* BaCu₂(BO₃)₂ in I4̄2m, #121: r²SCAN+U magnetization M 0.0 μ_B/atom
* BiSc₃O₆ in R3̄, #148: r²SCAN+rVV10 mean atomic volume 13 Å^3/atom
* Li13Mn4(PO4)3P4 in I-42m: HSE06 mean atomic volume 12 Å^3/atom
* BiMg₂Se₃F in P6̄m2, #187: r²SCAN+rVV10 ΔEf -1.4 eV per atom
* MnPdF4 in R-3: r²SCAN+U mass per unit volume 5.34 g cm⁻³, formation energy ΔEcp relative to the most competing phases 22 meV/atom
* Cd₂Sc₂O₅ in P3̄m1, #164: r2SCAN calculated smallest valence-to-conduction band separation at the same k-point 2.10 eV
* YCrNbO₇ in R3̄, #148: r²SCAN+rVV10 calculated smallest valence-to-conduction band separation at the same k-point 2.92 eV
* Sc3MoN5 in R-3m: r2SCAN ΔEf -1.5 eV per atom
* SrP2Se7 in P21, no spin: r2SCAN mass per unit volume 3.97 g cm⁻³, cohesive energy per atom 3.15 eV per atom
* CaMgFeTe3 in P21/m: r2SCAN mean atomic volume 31 Å^3/atom
* Li₂WTcO₆ in R3, #146: r²SCAN+U mean atomic volume 10 Å^3/atom
* FeIr in P6₃/mmc, #194: r2SCAN mass per unit volume 15.48 g cm⁻³, formation energy ΔEcp relative to the most competing phases 85 meV/atom, cohesive energy per atom 6.01 eV per atom, density of states at the Fermi level 0.70 per eV per atom